crystal; case; method; remark; net spin on all the As atoms [electrons]; net spin on all the B atoms [electrons]; net spin on all the Ga atoms [electrons]
zincblende GaAs; B_Ga-V_Ga pair, net charge 0, electron spin 3/2, roughly Cs local symmetry; HSE06; the ground state is unsure; 2.61; 0.01; 0.37